Calculated properties

formula & symmetry & system & method & remark & result \\
\hline
SiH$_3$I* → SiH$_2$I* + H* on Si-terminated HfSi(210) (b < c < a) & - & - & r²SCAN+rVV10//rev-vdW-DF2 & not checked against measurements & reaction energy (each species adsorbed separately) 0.12 eV \\
beryllium selenide & No. 216 & in tension along [100], other stresses relaxed & r2SCAN & past the first instability in r2SCAN & transverse strain (perpendicular to the load and to [010], at 30% tensile strain) -3.8 %; transverse strain (perpendicular to the load and to [010], at 32.5% tensile strain) -3.8 %; transverse strain (perpendicular to the load and to [010], at 35% tensile strain) -3.8 %; transverse strain (perpendicular to the load and to [010], at 37.5% tensile strain) -3.7 %; transverse strain (perpendicular to the load and to [010], at 40% tensile strain) -3.5 %; transverse strain (perpendicular to the load and to [010], at 42.5% tensile strain) -3.4 % \\
polar o-phase (Pca21) HfO$_2$ (111) film with 6 layers of metal ions and vacuum on both sides & - & polar axis c, 1×2 cell, with 2 × (OH⁻ added on the positive face and H⁺ added on the negative face), doped with 2 Y for Hf and 1 O vacancy per 90 Å² cell, dopants in the outermost cation layer at the polarization's positive face & one-shot HSE06 on r²SCAN+rVV10 orbitals and geometries & the same calculation in r2SCAN+rVV10 missed its lab check & segregation energy from the film's middle (negative if favorable) -1.762 eV per Y \\
a-InGaZnO (In:Ga:Zn = 2:3:1) & - & O atom (neighbours Ga at 1.82 Å (which has 4 O), Ga at 1.85 Å (5 O), In at 2.22 Å (6 O)), defect-free, quenched sample 3 & LAK ΔSCF on r²SCAN geometries & not checked against measurements; a learned potential made the glass & core-level O 1s binding-energy shift (relative to its element's mean in the defect-free film) -0.25 eV \\
HCOO* dissociation to CO$_2$* + H* at the (100) surface of iridium & - & - & rev-vdW-DF2 & not checked against measurements & reaction energy (each species adsorbed separately) 0.07 eV \\
wurtzite GaN with Mg on 16.7% of the cation sites and Ta on 8.33% of the cation sites & - & stress-free, one quasi-random Ga36Mg8Ta4N48 cell, uniform polarization reversal through the layered hexagonal structure & r²SCAN+rVV10 & - & volume per cation site (at the transition state) 22.53 Å³; c/a ratio (at the transition state) 1.341; theoretical band gap (at the transition state) 1.59 eV \\
theta-aluminium oxide & No. 12 & nearest-neighbor H$_\text{i}$–F$_\text{O}$ pair, charge +1, spin 1/2, on the O site with 3 Al at a mean 1.83 Å, about C1 symmetry & HSE06 & this charge is never the stable one & net spin on all the Al atoms 0.09 electrons; net spin on all the F atoms 0.03 electrons; net spin on all the H atoms 0.51 electrons; net spin on all the O atoms 0.38 electrons \\
BCl$_3$/RuO$_2$(110) adsorption system with a bare substrate & - & coverage 0.85 per nm², reacted: split into BCl2 (on O and Ru) and Cl (on Ru), 1 B-Cl bond opened & vdW-DF2 & the same calculation in r2SCAN+rVV10 missed its lab check; other products may be lower & reactive adsorption energy from the gas (negative if exothermic) -2.60 eV \\
Mn substituting for Si at the (101) twin boundary in C54 TiSi2 & - & one solute atom per 0.80 nm², with a the shortest axis and c the longest & RPBE & not checked against measurements & segregation energy from a substitutional site in bulk TiSi2 (negative if bound) (most stable site) -0.75 eV \\
complexation equilibrium [Cr(C$_2$H$_3$O$_2$)(H$_2$O)$_5$]²⁺ + C$_2$H$_3$O$_2$⁻ ⇌ [Cr(C$_2$H$_3$O$_2$)$_2$(H$_2$O)$_4$]⁺ + H$_2$O in water & - & ligand, in any protonation state: acetate & PBE0-D3(BJ)/SMD//B3LYP-D4 with 12 explicit outer waters & the same calculation in ωB97M-V/SMD missed its lab check; the method's mean absolute error on like measurements is 3.3 log units & log10 of the binding constant at 25 °C 4.4 \\
an extra Ag atom in hydrogenated amorphous silicon carbide (SiC:H) with 42% H & - & charge -1, Fermi level at mid-gap, mean over cells' lowest sites & r²SCAN+rVV10 on r²SCAN geometries & not checked against measurements; the glass is a bond-switching model & solution energy (against bulk Ag) 1.94 eV; solution energy (against a free Ag atom) -1.23 eV \\
F-terminated wurtzite ZnO(10$\bar{1}$0) with 11.9 F/nm² & - & ligand transfer F* + Si(CH3)3(OCH3) → OCH3* + SiF(CH3)3, which hands OCH3 to a top Zn atom (originally bonded to 4 F and 1 O), 1.34 nm² cell & HSE06-D3(BJ)//r²SCAN+rVV10 & not checked against measurements; the surface is metastable, as it has a lower form & adsorption energy before reaction (negative if bound) -0.78 eV; reaction energy (from the separated reactants to the separated products) -0.47 eV; reaction energy (from the separated reactants to the adsorbed products, before desorption) -1.07 eV; desorption energy of the gaseous product 0.60 eV; reaction energy (from the separated reactants to the separated products, in the surface's lowest form found) -0.57 eV \\
Mg-substituted rocksalt SrO (4 Mg_Sr per 16-f.u. cell) & - & one quasi-random cell, stress-free, space group P1, pseudocubic axes a ≤ b ≤ c & PBEsol & not checked against measurements; includes local shifts around the defects & mean polar displacement of Sr along a 0.031 Å; mean polar displacement of Sr along b 0.067 Å; mean polar displacement of Sr along c 0.032 Å; ionic polarization from formal charges 13.8 μC/cm² \\
O interstitial near the amorphous ZrO$_2$/amorphous Al$_2$O$_3$ interface & - & 5.3 Å into the amorphous ZrO2 from interface 1, bonded to 3 Zr at charge +2, bonded to 3 Zr at charge -2, Fermi level at the VBM of amorphous ZrO2, against O2 molecules & HISS & one site in one model; not checked against measurements & formation energy (charge 0) 0.11 eV \\
encounter complex of PtCl2(CO)2 and CH3C(O)OH in the gas-phase protolysis yielding Pt(CH3C(O)O)Cl(CO)2 and HCl & - & singlet & ωB97X-D3(BJ) & - & entropy at 298 K and 1 bar relative to the separated reactants -147.4 J/(mol K); total Hirshfeld charge on the first reactant's atoms 0.04 e \\
AlN (space group P63mc) doped with 1.3×10²¹ cm⁻³ P (2.78% of the N sublattice) & - & periodic array of neutral dopants, at the undoped r2SCAN lattice, no spin-orbit coupling & LAK on r²SCAN geometries & not checked against measurements & shift of the conduction band edge on doping (aligned at the host's cores) -0.003 eV; spectral weight kept by the conduction band edge 91 %; share of the conduction band edge on P 0.7 % \\